Simulation summary

AlH2(Me-amd) on RuAl(110) terminated by both Al and Ru, Me-amd: N,N'-dimethylacetamidinate by r²SCAN+rVV10//rev-vdW-DF2 (remark: the same calculation in rev-vdW-DF2 missed its lab check on binding energies; the slab's lower magnetic state isn't used) -> Gibbs adsorption energy within the harmonic approximation at 200 °C and 10 Pa -3.10 eV, Gibbs adsorption energy within the harmonic approximation at 300 °C and 10 Pa -2.84 eV, Gibbs adsorption energy within the harmonic approximation at 400 °C and 10 Pa -2.58 eV
bixbyite In2O3 (space group Ia-3), vanadium (V, which isn't a vacancy) on In's site, charge +1, spin 1/2, on the In site with 6 O at a mean 2.19 Å, about C2 symmetry, nucleus: In with 6 O at 2.11 to 2.26 Å, 3.83 Å from the atom with the most spin, mean of 2 alike by r²SCAN on HSE06 geometries (remark: the isotropic part lacks core polarization) -> Fermi contact hyperfine parameter a of ¹¹⁵In 28.7 MHz, axial hyperfine parameter b for indium-115 (with A∥ = a + 2b) 0.63 MHz
amorphous In-Ga-Zn oxide (In:Ga:Zn = 3:2:1), O atom (bonded to 3 In and 1 Zn; 3.25 Å from the defect) at an O vacancy (charge 0; the missing O was bonded to 1 In, 1 Ga and 1 Zn; nearest metals Zn at 1.6 Å, Ga at 1.6 Å, In at 2.2 Å, Ga at 3.2 Å and Ga at 3.7 Å) by HSE06 on r²SCAN geometries (remark: such values missed their lab check; a learned potential made the glass; the sign means little, as η is near 1) -> C_Q(¹⁷O) -2.69 MHz
HfO2 (polar orthorhombic, No. 29) doped with Al and W on 6.25% and 3.12% of the cation sites respectively, fully relaxed, one Hf29Al2WO64 special quasirandom structure (SQS), single-domain, x_1 along the long axis and x_3 along P, with P referenced to fluorite by r²SCAN+rVV10 (remark: not checked against measurements) -> elastic constant C11 337 GPa, elastic constant C22 398 GPa, elastic constant C33 400 GPa, elastic constant C23 129 GPa, elastic constant C13 94 GPa, elastic constant C12 123 GPa
6-atom Fe nanocluster on the (101) face of α-cristobalite SiO2 carrying 2.4 Me3SiO groups/nm² and 2.4 OH groups/nm², lowest-energy isomer identified, without surface reaction by rev-vdW-DF2 (remark: the same calculation in r2SCAN+rVV10 missed its lab check; may include a change of the surface itself; an atom lies within the surface; includes the cost of raising sunken adatoms to the surface; rests on an intact structure that is metastable against reacting with the surface) -> binding energy per atom relative to isolated adatoms (positive = bound) 2.21 eV, E_(N−1) + E1 − EN (adsorbed clusters and isolated adatom) 2.76 eV
Ru(0001) fully covered with fcc-site H, C atom (bonded to F, and to 3 Ru of the surface) of intact adsorbed CF, at a coverage of 0.99/nm² by r²SCAN ΔSCF on r²SCAN+rVV10 geometries (remark: its lab check passed, but had no case like this; at best metastable, as a reacted form is lower; a bond of the surface opens) -> C 1s BE (vs. EF, one-point calibration to experiment) 284.97 eV
α-Al2O3 (space group R-3c), La on Al's site next to a vacancy of O, net spin 1 μB at charge -1 and 0 μB at charge -2 by DD-r²SCAN (remark: the spin is unsure) -> ΔQ (-1/-2) 1.83 amu^½ Å, maximum ionic displacement between the -1 and -2 charge states 0.17 Å
cubic ordered ZnSe0.25S0.75 (space group P-43m), Br on the Se site (Br_Se), ordered alloy by r²SCAN with HSE06 band edges (remark: this method missed its lab check) -> highest thermodynamically stable charge state 1 e, lower limit of the stable charge states 0.00 e